In experiments on MgF2 (P42/mnm), the refractive index is 1.38 (approximate). HSE06+BSE predicts that rutile MgF2 (space group P42/mnm) has a ground-state direct-exciton binding energy of 1.711 eV, a lowest bright exciton energy of 8.139 eV and a n_BSE(589 nm) of 1.421.
DFT-LDA gives ScZnAlO4 (space group R3m) (-1.2% uniaxial strain along [0001]) a volume of 10.4 Å³ per atom.